## orthorhombic Ce2PuN3 (space group Immm, no. 71)
r²SCAN results
calculated electronic band gap: 0.00 eV

## Fe7Ni (space group Im-3m)
r²SCAN results
Ni local moment: 1.08 μ_B

## monoclinic NpO2(IO3)2 (space group P21/c, no. 14)
r2SCAN+rVV10 results
energy above the hull (EAH): 0.0 meV/atom
cohesive energy of the solid: 4.09 eV/atom
ρ_calc: 6.03 g/cm3
energy of formation including the spin-orbit interaction: -1.302 eV/atom

## monoclinic RbLiPbO2 (space group C2/m, no. 12)
r2SCAN+rVV10 results
d_NN(Li–O): 1.91 Å
d_NN(Pb–O): 2.14 Å
d_NN(Rb–O): 2.81 Å